1. gaseous GeCl3(NHtBu): PBE0-D3(BJ) shortest Ge-Cl distance (centre to ligand) 2.128 Å, longest Ge-Cl distance (centre to ligand) 2.143 Å, Ge-N distance (centre to ligand) 1.790 Å, intrinsic atomic orbital charge on the central Ge 1.11 e, Bader charge on the central Ge 2.04 e
2. gaseous GeCl2(C2H4)⁻, doublet, anion of: dichloro(ethylene)germanium: ωB97X-D3(BJ) shortest Ge-Cl distance (center to ligand) 2.312 Å, longest Ge-Cl distance (center to ligand) 2.326 Å, shortest Ge-C distance (center to ligand) 2.076 Å, longest Ge-C distance (center to ligand) 2.907 Å, smallest C2H4-Ge-Cl angle 89 degrees, largest C2H4-Ge-Cl angle 109 degrees
3. gaseous GeCl3(OPh): PBE0-D3(BJ) shortest Ge-Cl distance (centre to ligand) 2.106 Å, longest Ge-Cl distance (centre to ligand) 2.118 Å, Ge-O distance (centre to ligand) 1.751 Å, intrinsic atomic orbital charge on the central Ge 1.20 e, Bader charge on the central Ge 2.12 e